[r2SCAN + SOC] Sr2H3Cl (P-3m1): electronic band gap at the r2SCAN+SOC level = 2.53 eV
[r2SCAN] Zr3IrPd (Cmcm): shear modulus = 37.8 GPa, Young modulus = 104 GPa, Poisson ratio = 0.38, density = 9.96 g cm⁻³, bulk modulus = 147 GPa, A^U = 0.14
[r2SCAN+U] francisite-type ErCu3O2(SeO3)2Cl: net magnetisation without the 4f contribution = 3 μB per formula unit, magnetisation excluding the 4f contribution = 0.17 T
[r2SCAN+U] Ti4V(PO4)6 (R-3): ⟨V_Bader⟩(Ti) = 6.8 Å3, ⟨V_Bader⟩(V) = 12.0 Å3, ⟨V_Bader⟩(P) = 2.8 Å3, ⟨V_Bader⟩(O) = 15.7 Å3
[r2SCAN] Ir2AgGa2 (P4/mbm): atomic volume = 15.2 Å3/atom
[r2SCAN] Y4Mg3Co (P4/mmm): ρλ along the worst axis = 33.2 ×10⁻¹⁶ Ω m², current spin polarisation P = 34 %
[r2SCAN] Mg3Au2Zn7 (R-3m) (remark: metallic, and in good metals electrons carry most of the heat): ratio of bulk to shear moduli (K/G) = 2.01, speed of sound (longitudinal) = 4.35 km/s, transverse wave speed cT = 2.38 km/s, mean sound speed = 2.65 km/s, Debye temperature θD = 311 K, minimum phonon thermal conductivity = 0.78 W/m·K
[r2SCAN] LaGa2Al2 (P4/nmm): L* = 81, colour parameter a* = 2, CIELAB b* = -2, C* = 3